Compound & System & Method & Remark & IR intensity per cell from the dynamic dipole normal to the surface [km/mol] \\
\hline
α-cristobalite SiO₂(101) surface with 4.9 single silanol groups per nm² & band of the O-H stretch of hydrogen-bonded OH bonded to Si (one mode per cell) at the reacting site before the step O-MoCl3(OH)* + H2O → O-MoCl2(OH)2* + HCl (earlier: MoCl5 binds at O-H and loses Cl as HCl, then H2O replaces the grafted group's Cl with OH, releasing HCl), simulation cell of 1.6 nm² & rev-vdW-DF2 & not checked against measurements & 130 \\